According to the study of a defect (r2SCAN+rVV10, along one configuration coordinate), Sb on Te's site in Mg3HgTe4 (P-43m) has a defect Huang-Rhys factor S of 14.0 and an acceptor-related photoluminescence bandwidth (room temperature) of 0.34 eV.